Simulation summary

formula; symmetry; case; method; lattice constant a [Å]; lattice parameter c [Å]; D_calc [g cm⁻³]; mean nearest-neighbour distance [Å]
RbLiBa2Cl6; P4/mmm; at 3 GPa; PBE; 5.744; 11.51; 2.536; 3.097